trigonal NbW₂MoS₈ (No. 156), +2.4% uniaxial strain along [1-100] | DFT-HSE06 | calculated band-gap energy 0.00 eV
orthorhombic Li₃PSe₄ (No. 31), -0.8% biaxial strain in the (010) plane | DFT-HSE06 | d_max from P to its first coordination shell 2.209 Å | out-of-plane strain ε⊥ for the (010) orientation 0.791 %